Simulation summary

Compound	Symmetry	System	Theory	Remark	Result
cubic perovskite CsCdF3	Pm-3m	+3.6% uniaxial strain along [001], other dimensions held	r²SCAN	doubtful	directional harmonic mean hole mass ⟨1/mh*⟩⁻¹ 1.081 m_0
orthorhombic Co₂SiGe	Pmc2₁, No. 26	-	SevenNet-0 (machine-learned potential)	-	formation enthalpy -0.40 eV/atom